{"formula": "gas-phase protolysis WH2Cp2 + (CH3)2NNH2 → WH(CH3N(CH3)NH)Cp2 + H2", "xc": "transition-state theory with Eckart tunneling on PW6B95-D3(BJ)//ωB97X-D3(BJ)", "remark": "the same calculation in ωB97M-V missed its lab check on rates", "log10 of the rate constant in cm³ molecule⁻¹ s⁻¹ (100 °C, high-pressure limit)": -51.6, "log10 of the rate constant in cm³ molecule⁻¹ s⁻¹ (200 °C, high-pressure limit)": -43.9, "log10 of the rate constant in cm³ molecule⁻¹ s⁻¹ (300 °C, high-pressure limit)": -38.8, "log10 of the rate constant in cm³ molecule⁻¹ s⁻¹ (400 °C, high-pressure limit)": -35.3}
{"formula": "gas-phase oxidative addition Rh(hfac)(CO)2 + SiH2Cl2 → Rh(SiH2Cl)(hfac)Cl(CO)2", "case": "hfac: hexafluoroacetylacetonate", "xc": "transition-state theory with Eckart tunneling on PBE0-D3(BJ)//ωB97X-D3(BJ)", "remark": "the same calculation in ωB97M-V missed its lab check on rates; may be far slower at low pressure", "log10 of the rate constant in cm³ molecule⁻¹ s⁻¹ (100 °C, high-pressure limit)": -28.1, "log10 of the rate constant in cm³ molecule⁻¹ s⁻¹ (200 °C, high-pressure limit)": -25.4, "log10 of the rate constant in cm³ molecule⁻¹ s⁻¹ (300 °C, high-pressure limit)": -23.7, "log10 of the rate constant in cm³ molecule⁻¹ s⁻¹ (400 °C, high-pressure limit)": -22.4}
{"formula": "the gas-phase protolysis SiH(N(CH3)2)3 + N2H4 → SiH(N(CH3)2)2(NHNH2) + HN(CH3)2", "xc": "transition-state theory with Eckart tunneling on r2SCAN-D4//ωB97X-D3(BJ)", "remark": "the same calculation in ωB97M-V missed its lab check on rates", "log10 of the rate constant in cm³ molecule⁻¹ s⁻¹ (100 °C, high-pressure limit)": -28.1, "log10 of the rate constant in cm³ molecule⁻¹ s⁻¹ (200 °C, high-pressure limit)": -25.5, "log10 of the rate constant in cm³ molecule⁻¹ s⁻¹ (300 °C, high-pressure limit)": -23.7, "log10 of the rate constant in cm³ molecule⁻¹ s⁻¹ (400 °C, high-pressure limit)": -22.4}
{"formula": "gas-phase protolysis TiCp(OH)Cl2 + H2O → TiCp(OH)2Cl + HCl", "xc": "transition-state theory with Eckart tunneling on CCSD(T)//ωB97X-D3(BJ)", "remark": "the same calculation in ωB97M-V missed its lab check on rates; its basis overbinds saddles with such heavy atoms, so the barrier is probably too low", "log10 of the rate constant in cm³ molecule⁻¹ s⁻¹ (100 °C, high-pressure limit)": -19.6, "log10 of the rate constant in cm³ molecule⁻¹ s⁻¹ (200 °C, high-pressure limit)": -18.5, "log10 of the rate constant in cm³ molecule⁻¹ s⁻¹ (300 °C, high-pressure limit)": -17.8, "log10 of the rate constant in cm³ molecule⁻¹ s⁻¹ (400 °C, high-pressure limit)": -17.3}
{"formula": "the gas-phase reaction Hf(CH3O)(MeCp)2(CH3) + SiH3OSiOSiH3 → Hf(Si(CH3)(OSiH3)2)(CH3O)(MeCp)2", "case": "second reactant: a molecular model of a twofold Si, which is a silylene; surface modeled: silica", "xc": "transition-state theory with Eckart tunneling on PBE0-D3(BJ)//ωB97X-D3(BJ)", "remark": "not checked against measurements; overstated, as the saddle lies below the reactants", "log10 of the rate constant in cm³ molecule⁻¹ s⁻¹ (100 °C, high-pressure limit)": -15.3, "log10 of the rate constant in cm³ molecule⁻¹ s⁻¹ (200 °C, high-pressure limit)": -15.6, "log10 of the rate constant in cm³ molecule⁻¹ s⁻¹ (300 °C, high-pressure limit)": -15.8, "log10 of the rate constant in cm³ molecule⁻¹ s⁻¹ (400 °C, high-pressure limit)": -15.9}
{"formula": "gas-phase ligand transfer Ru(CH2CHCH2)2(1,5-cod) + BH3 → RuH(CH2CHCH2)(1,5-cod) + BH2CH2CHCH2", "case": "cod: 1,5-cyclooctadiene", "xc": "transition-state theory with Eckart tunneling on ωB97M-V//ωB97X-D3(BJ)", "remark": "not checked against measurements; one step's saddle wasn't found in DFT", "log10 of the rate constant in cm³ molecule⁻¹ s⁻¹ (100 °C, high-pressure limit)": -20.1, "log10 of the rate constant in cm³ molecule⁻¹ s⁻¹ (200 °C, high-pressure limit)": -18.7, "log10 of the rate constant in cm³ molecule⁻¹ s⁻¹ (300 °C, high-pressure limit)": -17.8, "log10 of the rate constant in cm³ molecule⁻¹ s⁻¹ (400 °C, high-pressure limit)": -17.1}
{"formula": "gas-phase addition Mo((CH3)3CN)2Cl2 + HI → Mo((CH3)3CNH)((CH3)3CN)Cl2I", "xc": "transition-state theory with Eckart tunneling on PBE0-D3(BJ)//ωB97X-D3(BJ)", "remark": "not checked against measurements; may be far slower at low pressure", "log10 of the rate constant in cm³ molecule⁻¹ s⁻¹ (100 °C, high-pressure limit)": -13.3, "log10 of the rate constant in cm³ molecule⁻¹ s⁻¹ (200 °C, high-pressure limit)": -13.4, "log10 of the rate constant in cm³ molecule⁻¹ s⁻¹ (300 °C, high-pressure limit)": -13.4, "log10 of the rate constant in cm³ molecule⁻¹ s⁻¹ (400 °C, high-pressure limit)": -13.4}
{"formula": "gas-phase reaction of MoBr4 with CH3OH giving the oxidative-addition product MoH(CH3O)Br4", "xc": "transition-state theory with Eckart tunneling on PW6B95-D3(BJ)//ωB97X-D3(BJ)", "remark": "the same calculation in ωB97M-V missed its lab check on rates; spin-contaminated; needs a change of spin, so may be far slower; may be far slower at low pressure", "log10 of the rate constant in cm³ molecule⁻¹ s⁻¹ (100 °C, singlet path, high-pressure limit)": -40.6, "log10 of the rate constant in cm³ molecule⁻¹ s⁻¹ (200 °C, singlet path, high-pressure limit)": -35.0, "log10 of the rate constant in cm³ molecule⁻¹ s⁻¹ (300 °C, singlet path, high-pressure limit)": -31.3, "log10 of the rate constant in cm³ molecule⁻¹ s⁻¹ (400 °C, singlet path, high-pressure limit)": -28.6}
{"formula": "the gas-phase protolysis Al(CH3)(NH2)2 + NH3 → Al(NH2)3 + CH4", "xc": "transition-state theory with Eckart tunneling on r2SCAN-D4//ωB97X-D3(BJ)", "remark": "the same calculation in ωB97M-V missed its lab check on rates", "log10 of the rate constant in cm³ molecule⁻¹ s⁻¹ (100 °C, high-pressure limit)": -17.5, "log10 of the rate constant in cm³ molecule⁻¹ s⁻¹ (200 °C, high-pressure limit)": -16.7, "log10 of the rate constant in cm³ molecule⁻¹ s⁻¹ (300 °C, high-pressure limit)": -16.0, "log10 of the rate constant in cm³ molecule⁻¹ s⁻¹ (400 °C, high-pressure limit)": -15.5}
{"formula": "homogeneous gas reaction in which RhCl3 and SiH2I2 swap ligands to yield RhCl2I and SiH2ClI", "xc": "transition-state theory with Eckart tunneling on PBE0-D3(BJ)//ωB97X-D3(BJ)", "remark": "not checked against measurements; a ground state's spin is unsure; needs a change of spin, so may be far slower; overstated, as the saddle lies below the reactants", "log10 of the rate constant in cm³ molecule⁻¹ s⁻¹ (100 °C, singlet path, high-pressure limit)": -9.7, "log10 of the rate constant in cm³ molecule⁻¹ s⁻¹ (200 °C, singlet path, high-pressure limit)": -9.9, "log10 of the rate constant in cm³ molecule⁻¹ s⁻¹ (300 °C, singlet path, high-pressure limit)": -10.7, "log10 of the rate constant in cm³ molecule⁻¹ s⁻¹ (400 °C, singlet path, high-pressure limit)": -11.4}
{"formula": "the gas-phase protolysis WCl6 + HBr → WBrCl5 + HCl", "xc": "transition-state theory with Eckart tunneling on CCSD(T)//ωB97X-D3(BJ)", "remark": "the same calculation in ωB97M-V missed its lab check on rates; its basis overbinds saddles with such heavy atoms, so the barrier is probably too low", "log10 of the rate constant in cm³ molecule⁻¹ s⁻¹ (100 °C, high-pressure limit)": -28.3, "log10 of the rate constant in cm³ molecule⁻¹ s⁻¹ (200 °C, high-pressure limit)": -24.9, "log10 of the rate constant in cm³ molecule⁻¹ s⁻¹ (300 °C, high-pressure limit)": -22.6, "log10 of the rate constant in cm³ molecule⁻¹ s⁻¹ (400 °C, high-pressure limit)": -21.0}
{"formula": "gas-phase reaction BCl(NH2)2 + NH3 → B(NH2)3 + HCl", "xc": "transition-state theory with Eckart tunneling on ωB97M-V//ωB97X-D3(BJ)", "remark": "this method missed its lab check on rates", "log10 of the rate constant in cm³ molecule⁻¹ s⁻¹ (100 °C, high-pressure limit)": -19.7, "log10 of the rate constant in cm³ molecule⁻¹ s⁻¹ (200 °C, high-pressure limit)": -18.4, "log10 of the rate constant in cm³ molecule⁻¹ s⁻¹ (300 °C, high-pressure limit)": -17.5, "log10 of the rate constant in cm³ molecule⁻¹ s⁻¹ (400 °C, high-pressure limit)": -16.8}